Simulation summary

BeGeAsP (space group Cc)
functional: DFT (r2SCAN)
refractive indices for light polarised (at θ = 41° from z and φ = 0° from x): 3.180
refractive indices for light polarised (along b): 3.224
refractive indices for light polarised (at θ = 49° from z and φ = 180° from x): 3.252

CaZn2WN4 (space group Pmn21)
functional: DFT (r2SCAN)
refractive indices for light polarised (along a): 2.410
refractive indices for light polarised (along b): 2.426
refractive indices for light polarised (along c): 2.449

Mg2InSbN4 (space group Pmn21)
functional: DFT (r2SCAN)
refractive indices for light polarised (along a): 2.385
refractive indices for light polarised (along b): 2.257
refractive indices for light polarised (along c): 2.368

Ca(SCN)2·4H2O (space group P3221)
functional: DFT (r2SCAN)
refractive indices for light polarised (across c): 1.638
refractive indices for light polarised (along c): 1.633

Mg2HfSnO6 (space group R3)
functional: DFT (r2SCAN)
refractive indices for light polarised (across c): 1.942
refractive indices for light polarised (along c): 1.924

Cd4TeSeS2 (space group I-42m)
functional: r2SCAN and r2SCAN+rVV10
refractive indices for light polarised (across c): 2.521
refractive indices for light polarised (along c): 2.515

6H-ZnSe (space group P63mc)
functional: DFT (r2SCAN)
refractive indices for light polarised (across c): 2.523
refractive indices for light polarised (along c): 2.527
experiment: ZnSe (F-43m): refractive index 2.4 (mean value), refractive index 2.4 (at 2500 nm)

MgCd4Se5 (space group R3m)
functional: r2SCAN and r2SCAN+rVV10
refractive indices for light polarised (across c): 2.447
refractive indices for light polarised (along c): 2.424

potassium octafluorotantalate (space group P63mc)
functional: DFT (r2SCAN)
refractive indices for light polarised (across c): 1.459
refractive indices for light polarised (along c): 1.464

WMoSeS3 (space group P-6m2)
functional: DFT (r2SCAN)
refractive indices for light polarised (across c): 3.792
refractive indices for light polarised (along c): 2.412

Ag2HgSiTeS3 (space group Cm)
functional: r2SCAN and r2SCAN+rVV10
refractive indices for light polarised (at θ = 4° from z and φ = 180° from x): 2.734
refractive indices for light polarised (along b): 2.737
refractive indices for light polarised (at θ = 86° from z and φ = 0° from x): 2.918

CaAgSb (space group P63mc)
functional: r2SCAN and r2SCAN+rVV10
refractive indices for light polarised (across c): 3.711
refractive indices for light polarised (along c): 3.690

CdZn3O4 (space group Pmn21)
functional: DFT (r2SCAN)
refractive indices for light polarised (along a): 2.234
refractive indices for light polarised (along b): 2.231
refractive indices for light polarised (along c): 2.234

W7MoSe16 (space group P-6m2)
functional: DFT (r2SCAN)
refractive indices for light polarised (across c): 3.822
refractive indices for light polarised (along c): 2.524

CdBeTe2 (space group Cm)
functional: r2SCAN and r2SCAN+rVV10
refractive indices for light polarised (along b): 2.682
refractive indices for light polarised (at θ = 84° from z and φ = 0° from x): 2.684
refractive indices for light polarised (at θ = 6° from z and φ = 180° from x): 2.766

aluminum vanadate (space group I-4)
functional: DFT (r2SCAN)
refractive indices for light polarised (across c): 1.572
refractive indices for light polarised (along c): 1.574